First-principles data

1. calcite-type nickel carbonate, +1% uniaxial strain along [11-20]: r2SCAN meta-GGA lattice constant a 4.599 Å, lattice constant c 14.56 Å, density 4.405 g/cm³, mean distance to the nearest neighbour 1.445 Å, shortest distance from O to its first shell of neighbours 1.290 Å, longest distance from O to its first shell of neighbours 1.291 Å; vs lab value: unstrained NiCO3 (calcite type, R-3c): a = 4.608, c = 14.805 Å; unstrained NiCO3 (rhombohedral, R-3c): density 4.389 g/cm³
2. CaCd2P2 (P-3m1, trigonal), +2% biaxial strain in the (0001) plane: DFT (PBEsol) lattice constant a 4.337 Å, lattice constant c 6.835 Å, density 4.875 g/cm³, mean distance to the nearest neighbour 2.707 Å, shortest distance from Ca to its first shell of neighbours 2.988 Å, longest distance from Ca to its first shell of neighbours 2.988 Å; vs lab value: unstrained CaCd2P2 (CaAl2Si2 type, P-3m1): a = 4.277, c = 7.031 Å (X-ray diffraction), density 4.87 g/cm³ (X-ray density, X-ray diffraction)
3. LaNdO3 (P3m1, trigonal), -0.8% biaxial strain in the (0001) plane: DFT-LDA lattice constant a 3.774 Å, lattice constant c 5.984 Å, density 7.448 g/cm³, mean distance to the nearest neighbour 2.340 Å, shortest distance from O to its first shell of neighbours 2.251 Å, longest distance from O to its first shell of neighbours 3.073 Å
4. Ge2Si9C (P3m1, trigonal): DFT (PBEsol) lattice constant a 3.751 Å, lattice constant c 18.68 Å, density 2.992 g/cm³, mean distance to the nearest neighbour 2.252 Å